DFT results

Within r2SCAN+rVV10, CsGdSiS4 (space group P212121) is found to have a wavenumber shift per unit pressure of the highest-lying mode of 8.5 cm-1/GPa, a Grüneisen constant of the highest-frequency vibration of 0.40, a minimum Grüneisen coefficient of vibrational modes with wavenumbers of at least 50 cm-1 of 0.18 and a K of 27 GPa.
Rh5Ge3 (space group Pbam, orthorhombic) was studied in r2SCAN, where its wavenumber shift per unit pressure of the highest-lying mode equals 3.0 cm-1/GPa, its Grüneisen constant of the highest-frequency vibration equals 1.80, its minimum Grüneisen coefficient of vibrational modes with wavenumbers of at least 50 cm-1 equals 0.4 and its K equals 172 GPa.
Within r2SCAN, AgScO2 (space group P63/mmc, hexagonal) is found to have a wavenumber shift per unit pressure of the highest-lying mode of 6.2 cm-1/GPa, a Grüneisen constant of the highest-frequency vibration of 1.22, a minimum Grüneisen coefficient of vibrational modes with wavenumbers of at least 50 cm-1 of -1.0 and a K of 133 GPa.
BeSeO3·H2O (space group P212121, orthorhombic) was studied in r2SCAN, where its wavenumber shift per unit pressure of the highest-lying mode equals -34.5 cm-1/GPa, its Grüneisen constant of the highest-frequency vibration equals -0.26, its minimum Grüneisen coefficient of vibrational modes with wavenumbers of at least 50 cm-1 equals -0.54 and its K equals 25 GPa.
Within r2SCAN, W5N6 (space group P63/mcm, hexagonal) is found to have a wavenumber shift per unit pressure of the highest-lying mode of 3.1 cm-1/GPa, a Grüneisen constant of the highest-frequency vibration of 1.54, a minimum Grüneisen coefficient of vibrational modes with wavenumbers of at least 50 cm-1 of 0.74 and a K of 352 GPa.
Ta4Fe2N (space group Fd-3m) was studied in r2SCAN, where its wavenumber shift per unit pressure of the highest-lying mode equals 4.0 cm-1/GPa, its Grüneisen constant of the highest-frequency vibration equals 1.65, its minimum Grüneisen coefficient of vibrational modes with wavenumbers of at least 50 cm-1 equals 1.1 and its K equals 241 GPa.
InAlP2 (space group I-42d) was studied in r2SCAN, where its wavenumber shift per unit pressure of the highest-lying mode equals 8.5 cm-1/GPa, its Grüneisen constant of the highest-frequency vibration equals 1.53, its minimum Grüneisen coefficient of vibrational modes with wavenumbers of at least 50 cm-1 equals -0.9 and its K equals 79 GPa.
Within r2SCAN, SrSc2F8 (space group C2/m, monoclinic) is found to have a wavenumber shift per unit pressure of the highest-lying mode of 4.5 cm-1/GPa, a Grüneisen constant of the highest-frequency vibration of 0.99, a minimum Grüneisen coefficient of vibrational modes with wavenumbers of at least 50 cm-1 of 0.56 and a K of 110 GPa.